When disilicon tritelluride (P-31m, #162) is calculated with r2SCAN+D4, the total magnetic moment per atom is 0.0 μB/atom.

We ran r2SCAN+U on O19Sr8V6 (C2, #5) and found that its total magnetic moment per atom is 0.0 μB/atom.

We ran r2SCAN+rVV10 on RbPO3 (P21/c) and found that its total magnetic moment per atom is 0.0 μB/atom.

We ran r²SCAN on Be4Ru (Cmcm, #63) and found that its total magnetic moment per atom is 0.0 μB/atom.